| Compound | Space group | Method | Volume [A^3/atom] |
|---|---|---|---|
| cubic TiGa3N4 | Pm-3m | SevenNet-l3i5 (machine-learned potential) | 10 |